Computed values

a near-interfacial V_Si center in a Si<sub>4</sub>O<sub>5</sub>N<sub>2</sub>-on-Si(001) stack (3.3 Å into Si from interface 2, 4-fold Si-coordinated site) was studied in HISS (remark: one site in one model; one charge is only metastable; includes a wider rearrangement of the stack; the carrier is trapped on other atoms nearby; its rebonding leaves an atom further out short of a bond; not converged with the cell's size; the same calculation in HSE06 missed its lab check), where its (+2/+1) charge transition level above the Si VBM equals -0.15 eV.
Within r²SCAN on HSE06 geometries, a tantalum–yttrium defect pair (Ta<sub>Hf</sub>–Y<sub>Hf</sub>) in monoclinic hafnium dioxide (P2<sub>1</sub>/c) (charge -1, spin 1/2, about C1 symmetry, nucleus: Ta with 7 O at 2.00 to 2.24 Å, part of the defect and with the most spin) is found to have an integrated spin magnetization in the atom's Voronoi volume of 0.639 electrons.
A Ga atom (bonded to 4 O at 1.85 to 1.88 Å) in amorphous In-Ga-Zn-O (In:Ga:Zn = 3:2:1) (undefected host, quenched structure no. 6) was studied in DFT-r2SCAN (remark: such values missed their lab check; a learned potential made the glass), where its nuclear quadrupole coupling constant C_Q of ⁷¹Ga equals 11.0 MHz and its electric field gradient asymmetry parameter equals 0.85.
Within r²SCAN + Kubo-Greenwood on PBEsol geometries, randomly distributed substitutional Mo on Cu sites in copper (Fm-3m) (defect-to-lattice-site ratio 5.8:100, initial spin moments aligned parallel, no thermal displacements, directional average) (remark: this functional tends to overestimate metals' moments; relaxed without spin) is found to have a residual electrical resistivity of the up-spin subband alone (initial moments taken as spin up) of 180 micro-ohm cm and a spin-down residual resistivity (spin antiparallel to the initial moments) of 180 micro-ohm cm.
Ti<sub>2</sub>AlC (P6<sub>3</sub>/mmc) (MAX phase, relaxed shear along [1-100] on (0001)) was studied in DFT-r2SCAN, where its volume strain ε<sub>V</sub> under 1.4% applied shear strain equals 0.0 %, its volume strain ε<sub>V</sub> under 3.5% applied shear strain equals 0.1 %, its volume strain ε<sub>V</sub> under 7% applied shear strain equals 0.4 %, its volume strain ε<sub>V</sub> under 8.8% applied shear strain equals 0.6 %, its volume strain ε<sub>V</sub> under 10.5% applied shear strain equals 0.8 % and its volume strain ε<sub>V</sub> under 11.5% applied shear strain equals 1.0 %.
A C atom (in a molecule with no bond to the surface; bonded to 3 H and Si; 1.5 Å above the adsorbate-free surface's top heavy atom) of intact adsorbed SiMe3(OMe) on Ru(0001), with a quarter layer of O in hcp hollows (2×2) (coverage 0.99 per nm²) was studied in PBEsol ΔSCF on r²SCAN+rVV10 geometries (remark: not checked against measurements), where its core-level C 1s binding-energy shift (relative to C bonded to 3 H and Si in gaseous SiMe3(OMe), after adding the adsorbate-free surface's work function) equals -0.78 eV.
interstitial O near the interface of amorphous HfO2 on amorphous InGaZnO4 (0.8 Å into the amorphous HfO2 from interface 2, bonded to 1 Hf + 1 In + 1 O at charge 0, bonded to 3 Hf + 1 In at charge -2) was studied in TASK (remark: one site in one model; a metastable level in HSE06; the same calculation in HSE06 missed its lab check), where its Fermi level above the amorphous InGaZnO<sub>4</sub> VBM at which charge states 0 and -1 have equal formation energy equals 1.29 eV.
A tungsten substitutional on gallium (W<sub>Ga</sub>) in indium gallium zinc oxide (P2/m) (Ga and Zn ordered in rows, charge +1, spin 1, about Cs symmetry, nucleus: Ga with 5 O at 1.86 to 2.17 Å, 3.36 Å from the atom with the most spin, mean of 2 alike) was studied in DD-PBE0 on HSE06 geometries (remark: the sign means little, as η is near 1), where its ⁶⁹Ga quadrupole coupling constant equals -14.1 MHz.